First-principles data

r²SCAN+rVV10 run on otherwise H-covered Si(111), band of the Si-Ge stretch of GeH3 bonded to Si (mixed with the motion of the slab's own bonds; one mode per cell) at the reacting site after the step GeH4(g) → GeH3* + H* (at two neighbouring top atoms (bare Si and bare Si)), 1.2 nm² cell (remark: the product may have lower forms) finished: mean length of the bonds involved in the stretch = 2.379 angstrom, Cartesian harmonic force constant k coupling the two atoms along their bond = 8.4 eV/Å²
r²SCAN+rVV10 run on amorphous SiO2 surface carrying 4.1 × 10¹⁴ OH/cm², band of the antisymmetric Si-C stretch of CH3 bonded to Si (mixed with the rock of CH3 bonded to Si; skeletal bend at Si bonded to two C, N and O; one mode per cell) at the reacting site after the step O-H* + SiMe3(NMe2) → O-SiMe2(NMe2)* + CH4, computational cell 1.5 nm² in area (remark: one small patch, and a learned potential made the glass; the product may have lower forms) finished: mean length of the bonds involved in the stretch = 1.850 angstrom